Formula & Space group & System & Functional & γ_surf [J/m²] \\
\hline
ordered RbIn0.5Al0.5Sn2(101) surface & P21 & - & r²SCAN & 0.38 \\
Zn9Ga4Te11(010) surface & Cm & - & r²SCAN & 0.31 \\
W5ReC6(21-30) surface & P-62m & - & r²SCAN & 4.01 \\
LiBi3S5(11-1) surface & C2/m & - & r2SCAN+rVV10 & 0.50 \\
Mo2AlSi3 & P3112 & (10-10) surface & r²SCAN & 2.34 \\
Sr4Sb2Te & I-42d & (001) surface & r2SCAN+rVV10 & 0.75 \\
Sc3Ru3RhSn(10-11) surface & R-3m & - & r²SCAN & 1.99 \\
Ba3AlO4F(111) surface & I4/mcm & - & r²SCAN & 0.80 \\